Relaxed structures from a DFT study of vanadium (V, which isn't a vacancy) on Si's site next to interstitial H in SiC (P63mc)

They can include metastable forms and reference structures, such as a clean host or a free molecule. Learned potentials proposed many of the starting structures, and made any amorphous part.

A periodic cell (C200HSi199V, charge +2), relaxed in r2SCAN:
401
Lattice="15.3894 0 0 -7.6947 13.3276 0 0 0 20.1543" pbc="T T T"
Si -0.002 0 -0.001
Si 3.078 0 -0.001
Si -1.54 2.665 -0.001
Si 1.538 2.666 -0.002
Si 4.617 2.665 -0.001
Si -3.08 5.332 -0.001
Si 0 5.333 -0.001
Si 3.077 5.333 -0.001
Si 6.157 5.332 -0.001
Si -6.156 10.661 -0.001
C -0.001 0.002 1.895
C 3.078 0.002 1.895
C 6.157 -0.001 1.886
C 9.233 0 1.887
C 12.309 -0.001 1.886
C -1.539 2.665 1.895
C 1.538 2.666 1.896
C 4.616 2.665 1.895
C 7.695 2.666 1.888
C 10.771 2.666 1.888
C -3.079 5.332 1.889
C 0.001 5.331 1.895
C 3.076 5.331 1.895
C 6.156 5.332 1.889
C 9.233 5.332 1.889
C -4.617 7.997 1.889
C -1.54 7.998 1.888
C 1.538 7.999 1.886
C 4.617 7.998 1.888
C 7.694 7.997 1.889
C -6.156 10.661 1.889
C -3.078 10.662 1.888
C 0 10.663 1.887
C 3.077 10.663 1.887
C 6.155 10.662 1.888
Si 0 1.778 2.514
Si 3.076 1.778 2.514
Si 6.16 1.775 2.511
Si 9.233 1.776 2.514
Si 12.306 1.775 2.511
Si -1.543 4.445 2.512
Si 1.538 4.442 2.514
Si 4.62 4.445 2.512
Si 7.696 4.443 2.516
Si 10.771 4.443 2.516
Si -3.079 7.11 2.516
Si -0.001 7.114 2.511
Si 3.077 7.114 2.511
Si 6.156 7.11 2.516
Si 9.233 7.108 2.517
Si -4.617 9.773 2.516
Si -1.538 9.775 2.514
Si 1.538 9.776 2.514
Si 4.615 9.775 2.514
Si 7.694 9.773 2.516
Si -6.156 12.435 2.512
Si -3.073 12.437 2.511
Si 0.001 12.438 2.514
Si 3.075 12.438 2.514
Si 6.15 12.437 2.511
C 0.001 1.779 4.437
C 3.075 1.779 4.437
C 6.161 1.773 4.408
C 9.233 1.776 4.412
C 12.305 1.773 4.408
C -1.542 4.444 4.413
C 1.538 4.441 4.437
C 4.619 4.444 4.413
C 7.695 4.443 4.415
C 10.771 4.443 4.415
C -3.078 7.109 4.415
C 0 7.115 4.408
C 3.077 7.115 4.408
C 6.155 7.109 4.415
C 9.233 7.108 4.415
C -4.617 9.774 4.415
C -1.538 9.775 4.412
C 1.538 9.776 4.412
C 4.615 9.775 4.412
C 7.694 9.774 4.415
C -6.156 12.437 4.413
C -3.072 12.437 4.408
C 0.001 12.439 4.412
C 3.076 12.439 4.412
C 6.149 12.437 4.408
Si 9.233 -0.001 5.034
Si 1.538 2.666 5.013
Si 4.635 2.666 5.013
Si 7.699 2.666 5.031
Si 10.767 2.666 5.031
Si 13.831 2.666 5.013
Si -0.01 5.348 5.013
Si 3.087 5.348 5.013
Si 6.162 5.335 5.033
Si 9.233 5.333 5.035
Si 12.305 5.335 5.033
Si -1.542 8.001 5.031
Si 1.538 8.004 5.03
Si 4.619 8.001 5.031
Si 7.695 7.996 5.035
Si 10.771 7.996 5.035
Si -3.076 10.658 5.031
Si 0 10.663 5.033
Si 3.076 10.663 5.034
Si 6.153 10.658 5.031
Si 9.233 10.655 5.033
Si -4.608 13.312 5.013
Si -1.533 13.324 5.03
Si 4.61 13.325 5.03
Si 7.685 13.312 5.013
C 9.233 -0.001 6.925
C 4.648 2.656 6.906
C 7.7 2.663 6.924
C 10.766 2.663 6.924
C 13.819 2.656 6.906
C 6.158 5.333 6.928
C 9.233 5.331 6.927
C 12.309 5.333 6.928
C -0.007 5.364 6.906
C 3.084 5.364 6.906
C -4.617 7.997 6.927
C -1.54 8.004 6.924
C 1.538 8.002 6.923
C 4.617 8.004 6.924
C 7.694 7.997 6.927
C -3.073 10.659 6.924
C 0.001 10.663 6.925
C 3.076 10.663 6.925
C 6.15 10.659 6.924
C 9.233 10.66 6.928
C -4.593 13.306 6.906
C -1.535 13.326 6.923
C 4.612 13.326 6.923
C 7.67 13.306 6.906
C 1.538 2.666 7.068
Si 1.538 0.745 7.49
Si -0.125 3.626 7.49
Si 3.202 3.626 7.49
Si 4.634 0.879 7.552
Si 7.7 0.887 7.557
Si 10.766 0.887 7.557
Si 13.833 0.879 7.552
Si 6.184 3.56 7.558
Si 9.233 3.556 7.557
Si 12.283 3.56 7.558
Si -1.558 6.242 7.558
Si 1.538 6.24 7.552
Si 4.635 6.242 7.558
Si 7.699 6.223 7.559
Si 10.767 6.223 7.559
Si -3.08 8.885 7.557
Si -0.002 8.891 7.557
Si 3.079 8.891 7.557
Si 6.157 8.885 7.557
Si 9.233 8.88 7.559
Si -4.608 11.524 7.558
Si -1.535 11.547 7.557
Si 4.612 11.547 7.557
Si 7.684 11.524 7.558
Si 1.538 11.551 7.557
V 1.538 2.666 9.123
C 1.538 0.795 9.405
C 4.622 0.886 9.447
C 13.844 0.886 9.447
C -0.082 3.602 9.405
C 3.159 3.602 9.405
C 1.538 6.226 9.447
C 7.697 0.888 9.452
C 10.77 0.888 9.452
C 6.164 3.553 9.453
C 9.233 3.556 9.452
C 12.302 3.553 9.453
C -1.543 6.228 9.453
C 4.62 6.228 9.453
C 7.694 6.22 9.454
C 10.772 6.22 9.454
C -3.08 8.885 9.452
C -0.001 8.888 9.452
C 3.078 8.888 9.452
C 6.156 8.885 9.452
C 9.233 8.885 9.454
C -4.612 11.544 9.453
C -1.538 11.549 9.452
C 4.615 11.549 9.452
C 7.689 11.544 9.453
C 1.538 11.551 9.453
Si 4.652 2.644 10.091
Si 13.815 2.644 10.091
Si 7.704 2.662 10.083
Si 10.762 2.662 10.083
Si 6.16 5.334 10.083
Si 9.233 5.332 10.081
Si 12.306 5.334 10.083
Si 0.001 5.373 10.091
Si 3.076 5.373 10.091
Si -4.618 7.997 10.081
Si -1.541 8.008 10.083
Si 1.538 8.014 10.08
Si 4.617 8.008 10.083
Si 7.695 7.997 10.081
Si -3.07 10.656 10.083
Si 0.002 10.664 10.08
Si 3.075 10.664 10.08
Si 6.147 10.656 10.083
Si 9.233 10.657 10.083
Si -4.581 13.308 10.091
Si -1.525 13.32 10.08
Si 1.538 13.325 10.08
Si 4.602 13.32 10.08
Si 7.658 13.308 10.091
H 1.538 2.666 11.048
C 0.002 0.004 11.967
C 3.075 0.004 11.967
C 6.155 0 11.966
C 9.233 0 11.967
C 12.311 0 11.966
C -1.536 2.666 11.967
C 4.612 2.666 11.967
C 7.695 2.666 11.968
C 10.771 2.666 11.968
C -3.078 5.331 11.967
C 0.001 5.328 11.967
C 3.076 5.328 11.967
C 6.155 5.331 11.967
C 9.233 5.331 11.967
C -4.617 7.997 11.967
C -1.54 7.998 11.968
C 1.538 7.997 11.966
C 4.617 7.998 11.968
C 7.694 7.997 11.967
C -6.156 10.663 11.967
C -3.078 10.662 11.968
C -0.001 10.663 11.967
C 3.077 10.663 11.967
C 6.155 10.662 11.968
C 1.538 2.666 12.137
Si -0.024 1.764 12.638
Si 3.101 1.764 12.638
Si 6.163 1.775 12.603
Si 9.233 1.776 12.603
Si 12.303 1.775 12.603
Si -1.544 4.445 12.605
Si 4.621 4.445 12.605
Si 7.696 4.444 12.602
Si 10.77 4.444 12.602
Si 1.538 4.47 12.638
Si -3.08 7.11 12.602
Si -0.003 7.116 12.603
Si 3.079 7.116 12.603
Si 6.157 7.11 12.602
Si 9.233 7.108 12.601
Si -4.617 9.772 12.602
Si -1.538 9.775 12.603
Si 1.538 9.777 12.602
Si 4.615 9.775 12.603
Si 7.694 9.772 12.602
Si -6.156 12.435 12.605
Si -3.073 12.434 12.603
Si 0.002 12.438 12.602
Si 3.075 12.438 12.602
Si 6.15 12.434 12.603
C -0.008 1.773 14.516
C 3.085 1.773 14.516
C 6.155 1.778 14.494
C 9.233 1.777 14.494
C 12.311 1.778 14.494
C -1.538 4.442 14.496
C 4.615 4.442 14.496
C 7.694 4.443 14.494
C 10.772 4.443 14.494
C 1.538 4.452 14.516
C -3.079 7.108 14.494
C -0.001 7.108 14.494
C 3.078 7.108 14.494
C 6.155 7.108 14.494
C 9.233 7.108 14.493
C -4.618 9.774 14.494
C -1.54 9.774 14.494
C 1.538 9.774 14.493
C 4.616 9.774 14.494
C 7.695 9.774 14.494
C -6.156 12.441 14.496
C -3.079 12.439 14.494
C -0.001 12.44 14.493
C 3.078 12.44 14.493
C 6.156 12.439 14.494
Si 6.156 0 15.119
Si 9.233 0 15.119
Si 12.31 0 15.119
Si 1.538 2.666 15.132
Si 4.622 2.667 15.13
Si 7.696 2.667 15.119
Si 10.771 2.667 15.119
Si 13.845 2.667 15.13
Si -3.08 5.332 15.12
Si -0.004 5.336 15.13
Si 3.081 5.336 15.13
Si 6.157 5.332 15.12
Si 9.233 5.332 15.119
Si -4.618 7.997 15.119
Si -1.541 7.998 15.119
Si 1.538 7.998 15.119
Si 4.618 7.998 15.119
Si 7.695 7.997 15.119
Si -6.156 10.661 15.12
Si -3.079 10.661 15.119
Si -0.001 10.663 15.119
Si 3.077 10.663 15.119
Si 6.156 10.661 15.119
Si -4.616 13.323 15.13
Si 7.692 13.323 15.13
C 6.155 0.001 17.006
C 9.233 0 17.005
C 12.312 0.001 17.006
C -1.541 2.667 17.013
C 1.538 2.666 17.015
C 4.618 2.667 17.013
C 7.694 2.666 17.006
C 10.772 2.666 17.006
C -3.078 5.331 17.008
C -0.002 5.333 17.013
C 3.079 5.333 17.013
C 6.155 5.331 17.008
C 9.233 5.332 17.006
C -4.617 7.997 17.006
C -1.54 7.997 17.006
C 1.538 7.996 17.006
C 4.616 7.997 17.006
C 7.694 7.997 17.006
C -6.156 10.662 17.008
C -3.079 10.663 17.006
C 0 10.663 17.005
C 3.077 10.663 17.005
C 6.156 10.663 17.006
C -7.695 13.326 17.013
C -4.617 13.326 17.013
Si 1.538 0.887 17.642
Si 4.617 0.888 17.639
Si 7.695 0.889 17.635
Si 10.772 0.889 17.635
Si 13.849 0.888 17.639
Si -0.002 3.555 17.642
Si 3.079 3.555 17.642
Si 6.157 3.555 17.64
Si 9.233 3.555 17.636
Si 12.309 3.555 17.64
Si -1.541 6.221 17.64
Si 1.538 6.221 17.639
Si 4.618 6.221 17.64
Si 7.695 6.22 17.636
Si 10.771 6.22 17.636
Si -3.079 8.885 17.636
Si -0.001 8.886 17.635
Si 3.078 8.886 17.635
Si 6.156 8.885 17.636
Si 9.233 8.885 17.636
Si -4.617 11.549 17.64
Si 7.694 11.549 17.64
Si -1.539 11.55 17.635
Si 1.538 11.551 17.635
Si 4.616 11.55 17.635
C 1.538 0.889 19.537
C 4.617 0.889 19.534
C 7.694 0.889 19.53
C 10.772 0.889 19.53
C 13.85 0.889 19.534
C 0 3.554 19.537
C 3.077 3.554 19.537
C 6.155 3.555 19.535
C 9.233 3.555 19.531
C 12.311 3.555 19.535
C -1.54 6.22 19.535
C 1.538 6.22 19.534
C 4.616 6.22 19.535
C 7.694 6.22 19.532
C 10.772 6.22 19.532
C -3.079 8.885 19.531
C -0.001 8.886 19.53
C 3.078 8.886 19.53
C 6.156 8.885 19.531
C 9.233 8.885 19.532
C -4.617 11.551 19.535
C -1.54 11.551 19.53
C 1.538 11.551 19.53
C 4.616 11.551 19.53
C 7.694 11.551 19.535
Si 6.157 -0.001 20.15
Si 9.233 0 20.151
Si 12.309 -0.001 20.15
Si 7.696 2.666 20.151
Si 10.771 2.666 20.151
Si 9.233 5.332 20.152
Si -4.618 7.997 20.152
Si -1.54 7.998 20.151
Si 1.538 7.999 20.15
Si 4.617 7.998 20.151
Si 7.694 7.997 20.152
Si -3.078 10.661 20.151
Si 0 10.663 20.151
Si 3.077 10.663 20.151
Si 6.154 10.661 20.151

A periodic cell (C200HSi199V, charge +1, net moment 1 μB), relaxed in r2SCAN:
401
Lattice="15.3894 0 0 -7.6947 13.3276 0 0 0 20.1543" pbc="T T T"
Si -0.001 0.001 0.001
Si 3.078 0.001 0.002
Si -1.539 2.665 0.001
Si 1.539 2.666 0.001
Si 4.617 2.665 0.002
Si 7.696 2.666 -0.002
Si -3.079 5.332 -0.001
Si 0.001 5.332 0.002
Si 3.077 5.332 0.002
Si 6.157 5.332 0.001
Si 9.234 5.331 -0.001
Si -4.617 7.997 -0.001
Si -1.54 7.998 -0.002
Si 4.617 7.998 -0.002
Si 7.695 7.997 -0.001
Si -6.156 10.661 -0.001
Si -3.078 10.661 -0.002
C -0.001 0.002 1.894
C 3.078 0.002 1.895
C 6.157 -0.001 1.886
C 9.233 0 1.887
C 12.31 -0.001 1.885
C -1.538 2.664 1.894
C 1.538 2.665 1.895
C 4.615 2.664 1.895
C 7.695 2.666 1.887
C 10.772 2.666 1.887
C -3.079 5.331 1.889
C 0.001 5.331 1.895
C 3.076 5.33 1.895
C 6.156 5.332 1.889
C 9.233 5.331 1.889
C -4.618 7.997 1.889
C -1.54 7.997 1.887
C 1.539 7.999 1.886
C 4.617 7.997 1.887
C 7.694 7.997 1.889
C -6.156 10.661 1.889
C -3.078 10.661 1.887
C 0 10.662 1.887
C 3.077 10.662 1.887
C 6.155 10.662 1.887
Si 0.002 1.779 2.522
Si 3.074 1.779 2.523
Si 6.159 1.775 2.513
Si 9.233 1.776 2.515
Si 12.307 1.775 2.513
Si -1.542 4.444 2.515
Si 1.538 4.439 2.523
Si 4.619 4.444 2.517
Si 7.695 4.443 2.518
Si 10.771 4.443 2.517
Si -3.079 7.109 2.517
Si 0 7.113 2.513
Si 3.077 7.113 2.513
Si 6.156 7.109 2.518
Si 9.233 7.108 2.518
Si -4.617 9.773 2.517
Si -1.538 9.774 2.516
Si 1.539 9.775 2.515
Si 4.616 9.774 2.515
Si 7.694 9.773 2.517
Si -6.156 12.436 2.515
Si -3.074 12.437 2.513
Si 0.001 12.439 2.515
Si 3.076 12.439 2.515
Si 6.152 12.437 2.513
C 0.003 1.779 4.436
C 3.072 1.779 4.437
C 6.16 1.773 4.407
C 9.233 1.776 4.412
C 12.305 1.774 4.408
C -1.542 4.444 4.412
C 1.538 4.437 4.437
C 4.618 4.444 4.412
C 7.694 4.442 4.415
C 10.771 4.442 4.414
C -3.079 7.109 4.414
C 0 7.115 4.407
C 3.076 7.114 4.407
C 6.155 7.108 4.415
C 9.233 7.108 4.415
C -4.617 9.773 4.414
C -1.538 9.774 4.412
C 1.538 9.775 4.412
C 4.615 9.774 4.412
C 7.693 9.773 4.414
C -6.157 12.436 4.412
C -3.072 12.436 4.407
C 0.001 12.438 4.412
C 3.076 12.438 4.412
C 6.149 12.436 4.408
Si 9.233 -0.001 5.035
Si 4.631 2.665 5.024
Si 7.697 2.665 5.034
Si 10.767 2.665 5.033
Si 13.835 2.665 5.02
Si -0.008 5.345 5.019
Si 3.084 5.344 5.023
Si 6.158 5.333 5.037
Si 9.232 5.331 5.037
Si 12.307 5.333 5.035
Si -1.541 8 5.033
Si 1.539 8.002 5.032
Si 4.617 7.999 5.034
Si 7.694 7.996 5.037
Si 10.771 7.996 5.037
Si -3.076 10.659 5.033
Si 0 10.663 5.035
Si 3.076 10.662 5.035
Si 6.152 10.658 5.033
Si 9.233 10.657 5.035
Si -4.609 13.315 5.019
Si -1.535 13.326 5.032
Si 4.611 13.325 5.032
Si 7.686 13.315 5.02
Si 1.537 2.665 5.056
C 4.642 2.658 6.904
C 7.698 2.663 6.924
C 10.765 2.663 6.923
C 13.821 2.658 6.907
C 6.156 5.332 6.929
C 9.232 5.331 6.927
C 12.308 5.333 6.928
C -0.008 5.361 6.903
C 3.083 5.357 6.904
C -4.618 7.997 6.927
C -1.541 8.003 6.923
C 1.538 8.001 6.923
C 4.616 8.002 6.924
C 7.693 7.996 6.927
C -3.073 10.658 6.923
C 0 10.663 6.925
C 3.076 10.663 6.925
C 6.149 10.657 6.923
C 9.233 10.659 6.928
C -4.595 13.306 6.904
C -1.537 13.325 6.924
C 1.538 13.326 6.925
C 4.613 13.326 6.923
C 7.673 13.306 6.907
C 1.541 2.668 7.062
Si 1.54 0.767 7.505
Si -0.105 3.618 7.508
Si 3.177 3.612 7.53
Si 4.627 0.886 7.552
Si 7.697 0.887 7.557
Si 10.767 0.887 7.556
Si 13.839 0.883 7.552
Si 6.172 3.555 7.559
Si 9.231 3.554 7.557
Si 12.286 3.557 7.557
Si -1.552 6.238 7.558
Si 1.541 6.23 7.551
Si 4.625 6.234 7.559
Si 7.695 6.22 7.559
Si 10.768 6.221 7.559
Si -3.079 8.885 7.557
Si -0.001 8.889 7.557
Si 3.078 8.888 7.557
Si 6.154 8.883 7.557
Si 9.232 8.88 7.559
Si -4.608 11.53 7.558
Si -1.537 11.548 7.557
Si 4.613 11.547 7.556
Si 7.684 11.528 7.557
Si 1.538 11.55 7.557
V 1.472 2.622 9.266
C 1.539 0.725 9.401
C 4.619 0.888 9.448
C 13.846 0.887 9.447
C -0.141 3.637 9.398
C 3.188 3.618 9.386
C 1.539 6.222 9.448
C 7.696 0.888 9.453
C 10.769 0.888 9.452
C 6.169 3.552 9.455
C 9.229 3.555 9.452
C 12.285 3.554 9.452
C -1.549 6.238 9.454
C 4.621 6.233 9.455
C 7.694 6.219 9.454
C 10.769 6.22 9.454
C -3.08 8.884 9.452
C -0.001 8.888 9.453
C 3.077 8.887 9.453
C 6.154 8.881 9.452
C 9.232 8.882 9.454
C -4.606 11.532 9.454
C -1.538 11.549 9.453
C 4.614 11.548 9.452
C 7.681 11.528 9.452
C 1.538 11.551 9.453
Si 4.632 2.664 10.082
Si 7.7 2.663 10.08
Si 10.757 2.663 10.08
Si 13.809 2.659 10.082
Si 3.083 5.346 10.082
Si 6.157 5.332 10.079
Si 9.231 5.331 10.079
Si 12.305 5.335 10.079
Si -0.007 5.369 10.085
Si -1.543 8.008 10.081
Si 1.539 8.004 10.077
Si 4.617 8.003 10.08
Si 7.693 7.995 10.079
Si 10.771 7.996 10.079
Si -3.07 10.653 10.081
Si 0.001 10.663 10.078
Si 3.075 10.662 10.078
Si 6.145 10.65 10.08
Si 9.233 10.655 10.079
Si -4.586 13.302 10.085
Si -1.532 13.324 10.077
Si 1.537 13.325 10.078
Si 4.606 13.322 10.076
Si 7.665 13.294 10.082
H 1.815 2.82 11.065
C 3.079 0.001 11.969
C 6.156 0 11.966
C 9.233 0 11.967
C 12.311 0 11.964
C -1.541 2.668 11.962
C 4.616 2.664 11.97
C 7.696 2.665 11.968
C 10.77 2.665 11.967
C -3.078 5.331 11.966
C 0.001 5.332 11.969
C 3.076 5.331 11.97
C 6.154 5.33 11.968
C 9.233 5.331 11.967
C -4.617 7.997 11.967
C -1.54 7.999 11.968
C 1.539 7.997 11.966
C 4.617 7.999 11.968
C 7.694 7.996 11.967
C -6.156 10.662 11.966
C -3.076 10.66 11.968
C 0 10.662 11.967
C 3.077 10.662 11.967
C 6.154 10.661 11.967
C -7.694 13.325 11.962
C 1.556 2.675 12.116
Si -0.017 1.768 12.597
Si 3.111 1.76 12.645
Si 6.161 1.776 12.601
Si 9.233 1.776 12.601
Si 12.306 1.776 12.599
Si -1.541 4.446 12.6
Si 4.618 4.444 12.604
Si 7.695 4.443 12.599
Si 10.771 4.443 12.599
Si 1.541 4.479 12.644
Si -3.079 7.11 12.599
Si -0.002 7.115 12.601
Si 3.08 7.113 12.601
Si 6.156 7.108 12.599
Si 9.233 7.108 12.598
Si -4.616 9.772 12.599
Si -1.538 9.775 12.602
Si 1.539 9.775 12.599
Si 4.615 9.774 12.601
Si 7.694 9.772 12.599
Si -6.154 12.435 12.6
Si -3.073 12.434 12.602
Si 0.001 12.439 12.599
Si 3.076 12.438 12.599
Si 6.151 12.435 12.599
C 0.002 1.779 14.491
C 3.089 1.771 14.522
C 6.158 1.778 14.495
C 9.235 1.777 14.494
C 12.314 1.778 14.492
C -1.537 4.444 14.494
C 4.616 4.442 14.498
C 7.695 4.443 14.494
C 10.773 4.443 14.493
C 1.539 4.455 14.521
C -3.078 7.109 14.493
C 0 7.11 14.495
C 3.079 7.11 14.495
C 6.156 7.108 14.494
C 9.234 7.108 14.493
C -4.617 9.774 14.493
C -1.538 9.774 14.495
C 1.539 9.774 14.493
C 4.617 9.775 14.494
C 7.695 9.774 14.493
C -6.154 12.441 14.494
C -3.077 12.438 14.495
C 0.001 12.44 14.493
C 3.079 12.44 14.493
C 6.158 12.441 14.492
Si 0.001 0 15.118
Si 6.158 0 15.119
Si 9.234 0 15.117
Si 12.312 0.001 15.116
Si -1.538 2.667 15.118
Si 1.541 2.667 15.127
Si 4.625 2.667 15.13
Si 7.697 2.667 15.118
Si 10.773 2.667 15.117
Si -3.079 5.332 15.118
Si -0.004 5.337 15.13
Si 3.083 5.338 15.13
Si 6.157 5.332 15.119
Si 9.234 5.332 15.117
Si -4.617 7.997 15.117
Si -1.54 7.998 15.119
Si 1.54 7.999 15.119
Si 4.619 7.998 15.118
Si 7.695 7.997 15.117
Si -6.155 10.661 15.118
Si -3.078 10.661 15.119
Si 0.001 10.663 15.118
Si 3.078 10.663 15.117
Si 6.157 10.662 15.117
Si -4.614 13.321 15.13
C 0.001 0.001 17.006
C 6.156 0 17.007
C 9.234 0 17.005
C 12.313 0.001 17.004
C -1.538 2.666 17.006
C 1.539 2.666 17.012
C 4.62 2.667 17.014
C 7.695 2.666 17.007
C 10.774 2.666 17.005
C -3.077 5.332 17.007
C -0.002 5.333 17.014
C 3.08 5.333 17.014
C 6.156 5.332 17.008
C 9.234 5.332 17.005
C -4.617 7.997 17.005
C -1.539 7.997 17.007
C 1.539 7.997 17.006
C 4.618 7.997 17.007
C 7.695 7.997 17.005
C -6.155 10.663 17.007
C -3.078 10.662 17.007
C 0 10.663 17.005
C 3.078 10.663 17.005
C 6.157 10.663 17.005
C -4.616 13.325 17.014
Si 1.539 0.888 17.64
Si 4.618 0.888 17.64
Si 7.696 0.889 17.636
Si 10.773 0.889 17.634
Si 13.851 0.889 17.636
Si -0.001 3.555 17.64
Si 3.08 3.555 17.642
Si 6.158 3.556 17.641
Si 9.235 3.555 17.635
Si 12.312 3.555 17.636
Si -1.541 6.221 17.64
Si 1.539 6.221 17.64
Si 4.619 6.221 17.641
Si 7.696 6.22 17.636
Si 10.772 6.22 17.636
Si -3.078 8.885 17.636
Si 0 8.886 17.636
Si 3.079 8.886 17.635
Si 6.157 8.886 17.635
Si 9.234 8.885 17.636
Si -4.617 11.549 17.64
Si -1.539 11.55 17.636
Si 1.539 11.551 17.635
Si 4.617 11.551 17.634
Si 7.695 11.551 17.636
C 1.539 0.889 19.536
C 4.617 0.889 19.535
C 7.695 0.889 19.53
C 10.773 0.889 19.529
C 13.851 0.889 19.532
C 0 3.554 19.536
C 3.078 3.554 19.537
C 6.156 3.555 19.536
C 9.234 3.555 19.53
C 12.313 3.554 19.533
C -1.539 6.22 19.535
C 1.539 6.22 19.535
C 4.617 6.22 19.535
C 7.695 6.22 19.532
C 10.772 6.22 19.531
C -3.079 8.885 19.531
C -0.001 8.886 19.53
C 3.078 8.886 19.53
C 6.156 8.886 19.53
C 9.234 8.885 19.531
C -4.617 11.551 19.535
C -1.539 11.55 19.53
C 1.539 11.551 19.53
C 4.617 11.551 19.529
C 7.695 11.552 19.533
Si 6.157 -0.001 20.152
Si 9.234 0 20.151
Si 12.31 0 20.15
Si 10.772 2.666 20.152
Si 1.539 7.999 20.151
Si 0 10.663 20.152
Si 3.078 10.663 20.151
Si 6.155 10.662 20.152
